reaction W((CH3)3CN)2(N(CH3)2)2(g) + NH3(g) → W(s) + 5 HCN(g) + 7 CH4(g) by RPBE//rev-vdW-DF2 (remark: this method missed its lab check, putting depositions too far uphill) => electronic reaction energy 3.40 eV, reaction free energy with each gas at 1 bar (200 °C) -4.61 eV, reaction free energy with each gas at 1 bar (300 °C) -6.08 eV, reaction free energy with each gas at 1 bar (400 °C) -7.54 eV
reaction Pt(MeCp)(CH3)3(g) + 18 N2O(g) → Pt(s) + 9 CO2(g) + 8 H2(g) + 18 N2(g) by RPBE//rev-vdW-DF2 (remark: this method missed its lab check, putting depositions too far uphill) => electronic reaction energy -42.17 eV, reaction free energy with each gas at 1 bar (200 °C) -54.54 eV, reaction free energy with each gas at 1 bar (300 °C) -56.67 eV, reaction free energy with each gas at 1 bar (400 °C) -58.84 eV
reaction Rh(acac)(CO)2(g) + 3 HCOOH(g) → Rh(s) + 10 CO(g) + 13/2 H2(g), acac: acetylacetonate by rev-vdW-DF2 (remark: this method missed its lab check, putting depositions too far uphill) => electronic reaction energy 11.88 eV, reaction free energy with each gas at 1 bar (200 °C) 1.72 eV, reaction free energy with each gas at 1 bar (300 °C) -0.01 eV, reaction free energy with each gas at 1 bar (400 °C) -1.74 eV
gas-to-solid reaction forming one NiSi2(s) from Ni(CH2CHCH2)2(g) and 2 Si2H6(g), with 2 SiH3CH2CHCH2(g) and 3 H2(g) as by-products by optB88-vdW//rev-vdW-DF2 (remark: this method missed its lab check, putting depositions too far uphill) => electronic reaction energy -2.64 eV, reaction free energy with each gas at 1 bar (200 °C) -3.72 eV, reaction free energy with each gas at 1 bar (300 °C) -3.93 eV, reaction free energy with each gas at 1 bar (400 °C) -4.15 eV
the reaction MoF5(g) + 13/4 SiH3N(CH3)2(g) → MoSi2(s) + 5/4 SiF4(g) + 13/4 HN(CH3)2(g) + 13/4 H2(g) by RPBE//rev-vdW-DF2 (remark: this method missed its lab check, putting depositions too far uphill) => electronic reaction energy -6.32 eV, reaction free energy with each gas at 1 bar (200 °C) -7.69 eV, reaction free energy with each gas at 1 bar (300 °C) -7.99 eV, reaction free energy with each gas at 1 bar (400 °C) -8.30 eV
reaction 1/2 [ScI3]2(g) + 5/2 SiH3N(CH3)2(g) → ScSi(s) + 5/2 CH3NCH2(g) + 3/2 SiI2(g) + 5 H2(g) by rev-vdW-DF2 (remark: this method missed its lab check, putting depositions too far uphill) => electronic reaction energy 6.60 eV, reaction free energy with each gas at 1 bar (200 °C) 2.26 eV, reaction free energy with each gas at 1 bar (300 °C) 1.49 eV, reaction free energy with each gas at 1 bar (400 °C) 0.72 eV
the reaction HfBr4(g) + 3 SiH3N(CH3)2(g) → HfSi(s) + 3 HN(CH3)2(g) + 2 SiBr2(g) + 3 H2(g) by r²SCAN+rVV10//rev-vdW-DF2 (remark: this method missed its lab check, putting depositions too far uphill) => electronic reaction energy 4.81 eV, reaction free energy with each gas at 1 bar (200 °C) 2.42 eV, reaction free energy with each gas at 1 bar (300 °C) 1.92 eV, reaction free energy with each gas at 1 bar (400 °C) 1.43 eV
reaction Co(tmeda)Cl2(g) + 4/21 O3(g) → Co(s) + 6/7 tmeda(g) + 2/7 HCN(g) + 4/7 CO(g) + 2 HCl(g), tmeda: tetramethylethylenediamine by optB88-vdW//rev-vdW-DF2 (remark: this method missed its lab check, putting depositions too far uphill) => electronic reaction energy 0.84 eV, reaction free energy with each gas at 1 bar (200 °C) -1.23 eV, reaction free energy with each gas at 1 bar (300 °C) -1.59 eV, reaction free energy with each gas at 1 bar (400 °C) -1.95 eV